Simulation summary

Formula  Space group  Functional  Remark  Result
CdHgSeTe  P3m1  Stillinger-Weber (force field)  -  elastic stiffness constant C$_{44}$ 17.77 GPa; ν$_{H}$ 0.317; v$_{L}$ (polycrystal) 3.226 km/s; polycrystalline transverse sound velocity 1.672 km/s; elastic Debye temperature θ$_{D}$ 177.5 K
tetragonal Al$_{6}$CoRhRu$_{4}$  P4mm  MACE-MPA-0 (machine-learned potential)  -  elastic stiffness constant C$_{44}$ 124.7 GPa; ν$_{H}$ 0.235
trigonal AlGaNP  P3m1  PBEsol  -  elastic stiffness constant C$_{44}$ 50.50 GPa; ν$_{H}$ 0.288; empirically estimated Vickers hardness 8.517 GPa; v$_{L}$ (polycrystal) 7.001 km/s; polycrystalline transverse sound velocity 3.820 km/s; elastic Debye temperature θ$_{D}$ 511.9 K
cubic PrCdMg$_{2}$  Fm-3m  PBE  -  elastic stiffness constant C$_{44}$ 21.92 GPa; maximum local spin moment 2.138 Bohr magnetons; mixing energy relative to Mg$_{3}$Pr and Cd$_{3}$Pr in the Fm-3m structure -24.88 meV/atom; ν$_{H}$ 0.290; v$_{L}$ (polycrystal) 3.445 km/s; polycrystalline transverse sound velocity 1.873 km/s
rhombohedral NbTaLiNaO$_{6}$  R3  MACE-MPA-0 (machine-learned potential)  -  elastic stiffness constant C$_{44}$ 20.21 GPa; maximum zone-centre vibrational frequency of the computational cell 769.6 cm⁻¹; mixing energy relative to NaLiNb$_{2}$O$_{6}$ and NaLiTa$_{2}$O$_{6}$ in the R3 structure -2.263 meV/atom; ν$_{H}$ 0.291; v$_{L}$ (polycrystal) 4.812 km/s; polycrystalline transverse sound velocity 2.612 km/s
trigonal Zn$_{2}$NCl  P3m1  PBE+D3(BJ)  doubtful  elastic stiffness constant C$_{44}$ 4.54 GPa; ν$_{H}$ 0.353
LaSiGeNbO8  I-4m2  r2SCAN  -  elastic stiffness constant C$_{44}$ 30.13 GPa; mixing energy relative to LaSi$_{2}$NbO$_{8}$ and LaGe$_{2}$NbO$_{8}$ in the I-4m2 structure 13.98 meV/atom; ν$_{H}$ 0.363; v$_{L}$ (polycrystal) 6.873 km/s; polycrystalline transverse sound velocity 3.184 km/s; elastic Debye temperature θ$_{D}$ 461.6 K
h-tungsten trioxide  P6/mmm  r2SCAN  -  elastic stiffness constant C$_{44}$ 64.77 GPa
In3Ga2As3Sb2  R3m  PET-OMat-S+D3(BJ) (machine-learned potential)  -  elastic stiffness constant C$_{44}$ 21.64 GPa; ν$_{H}$ 0.295; empirically estimated Vickers hardness 3.662 GPa; v$_{L}$ (polycrystal) 3.896 km/s; polycrystalline transverse sound velocity 2.100 km/s; elastic Debye temperature θ$_{D}$ 227.8 K
tetragonal SnMg$_{2}$SiN$_{4}$  I-4  PET-OMat-S (machine-learned potential)  -  elastic stiffness constant C$_{44}$ 118.0 GPa
rhombohedral Zr$_{2}$NiCoO$_{6}$  R3  CHGNet 0.3.0 (machine-learned potential)  -  elastic stiffness constant C$_{44}$ 35.75 GPa; maximum zone-centre vibrational frequency of the computational cell 584.5 cm⁻¹; ν$_{H}$ 0.352; v$_{L}$ (polycrystal) 5.388 km/s; polycrystalline transverse sound velocity 2.573 km/s; elastic Debye temperature θ$_{D}$ 377.1 K
tetragonal In$_{3}$PAs$_{2}$  I-4m2  PET-OMat-S (machine-learned potential)  -  elastic stiffness constant C$_{44}$ 36.69 GPa; ν$_{H}$ 0.270; empirically estimated Vickers hardness 4.212 GPa; v$_{L}$ (polycrystal) 4.171 km/s; polycrystalline transverse sound velocity 2.341 km/s; elastic Debye temperature θ$_{D}$ 253.7 K
Sr2TiMnO6  P4/mmm  SevenNet-l3i5+D3(BJ) (machine-learned potential)  not the ground state  elastic stiffness constant C$_{44}$ 99.59 GPa
tetragonal Si$_{3}$Ge  P-4m2  PET-OMat-S (machine-learned potential)  -  elastic stiffness constant C$_{44}$ 69.11 GPa
rhombohedral Bi$_{3}$Pt$_{2}$Sb  R-3  PET-MAD-S 1.6 (machine-learned potential)  -  elastic stiffness constant C$_{44}$ 40.93 GPa
rhombohedral Ga$_{2}$In$_{3}$AsSb$_{4}$  R3m  PBE  -  elastic stiffness constant C$_{44}$ 20.00 GPa
tetragonal LuNaO$_{2}$  I4$_{1}$/amd  MACE-MPA-0 (machine-learned potential)  -  elastic stiffness constant C$_{44}$ 67.91 GPa; ν$_{H}$ 0.232; v$_{L}$ (polycrystal) 5.072 km/s; polycrystalline transverse sound velocity 2.995 km/s; elastic Debye temperature θ$_{D}$ 420.1 K
tetragonal HgPt$_{2}$Fe  P4/mmm  SevenNet-0 (machine-learned potential)  -  elastic stiffness constant C$_{44}$ 4.17 GPa; ν$_{H}$ 0.451; v$_{L}$ (polycrystal) 3.001 km/s; polycrystalline transverse sound velocity 0.899 km/s; elastic Debye temperature θ$_{D}$ 120.6 K
rhombohedral InScO$_{3}$  R3c  SevenNet-l3i5 (machine-learned potential)  -  elastic stiffness constant C$_{44}$ 66.21 GPa
rhombohedral GeSb$_{2}$STe$_{3}$  R3m  LDA  -  elastic stiffness constant C$_{44}$ 38.72 GPa; ν$_{H}$ 0.243
rhombohedral InCuSSe  R3m  PBE  doubtful  elastic stiffness constant C$_{44}$ 13.38 GPa; ν$_{H}$ 0.334; v$_{L}$ (polycrystal) 3.889 km/s; polycrystalline transverse sound velocity 1.942 km/s; elastic Debye temperature θ$_{D}$ 226.8 K
tetragonal Cd$_{3}$Zn$_{2}$S$_{4}$Te  I-4m2  PET-OMat-S (machine-learned potential)  -  elastic stiffness constant C$_{44}$ 23.84 GPa; maximum zone-centre vibrational frequency of the computational cell 282.5 cm⁻¹; mixing energy relative to Zn$_{5}$S$_{4}$Te and Cd$_{5}$S$_{4}$Te in the I-4m2 structure 14.31 meV/atom
rhombohedral Cd$_{2}$AsCl  R3m  PBEsol  doubtful  elastic stiffness constant C$_{44}$ 5.49 GPa; ν$_{H}$ 0.370; v$_{L}$ (polycrystal) 3.056 km/s; polycrystalline transverse sound velocity 1.387 km/s; elastic Debye temperature θ$_{D}$ 151.9 K
ordered Mg0.5Zn0.5Sn0.5Ge0.5O3  R3  SevenNet-l3i5 (machine-learned potential)  -  elastic stiffness constant C$_{44}$ 37.21 GPa; maximum zone-centre vibrational frequency of the computational cell 627.1 cm⁻¹; mixing energy relative to MgZnGe$_{2}$O$_{6}$ and MgZnSn$_{2}$O$_{6}$ in the R3 structure 4.051 meV/atom; ν$_{H}$ 0.312; v$_{L}$ (polycrystal) 6.109 km/s; polycrystalline transverse sound velocity 3.191 km/s